Simulation summary

Formula  Space group  System  experiment  Theory  Remark  Result
scheelite-type BaWO4  I41/a  started as I41/a  -  LDA  -  computed band gap 4.6 eV
Ruddlesden–Popper Cr3Sr4O10  -  -  -  r2SCAN  not the ground state; doubtful: the cell may not be fully relaxed  density of states within about 0.4 eV of the Fermi energy 0.435 states/eV per atom; largest local spin magnetic moment μ_spin 2.133 Bohr magnetons
SnKCs2OF5  No. 107  -  -  r2SCAN  -  formation enthalpy -2.8 eV per atom
TiAgLaO4  No. 129  under an applied pressure of 3 GPa  -  r2SCAN  -  computed lowest direct bandgap 2.538 eV
CuUAs2  No. 129  +1% (001) biaxial strain  -  HSE06  doubtful: differences from other cells or methods may come from unequal k-meshes, smearings or other settings  largest local spin magnetic moment μ_spin 2.015 Bohr magnetons
Fe2CaC2  No. 139  under an applied pressure of 6 GPa  -  r2SCAN  -  volume per atom 11 Å3/atom
wadsleyite (magnesium orthosilicate)  No. 74  +3.6% (001) biaxial strain  -  PBEsol  -  elastic strain energy 23.78 meV/atom; ⟨σ_∥⟩ (tension positive) 10.46 GPa
ZnTe  F-43m  -  band gap = 2.26 eV (298 K), hole mass = 0.65 m_e (zincblende, 300 K)  HSE06  -  computed lowest direct bandgap 2.155 eV; harmonic mean of the directional hole effective masses 0.232 m₀